First-principles data

[DD-RSH-CAM] 2H-WS2, N-for-S substitution (N_S) (remark: may be too deep; this method missed its lab check): acceptor ionization energy (0/−) = 0.37 eV, (0/−) CTL below the CBM = 1.25 eV
[DD-r2SCAN] A-type La2O3, vacancy-Ge pair (V_O–Ge_La), energetically preferred configuration in each charge state (remark: its two charges lie on unlike sites or axes; not checked against measurements): (3+/+) CTL above the VBM = 3.30 eV, pressure coefficient of the (+3/+1) charge transition level with respect to the valence band edge = -8 meV/GPa, pressure derivative of the (+3/+1) level depth below the conduction-band minimum = 11 meV/GPa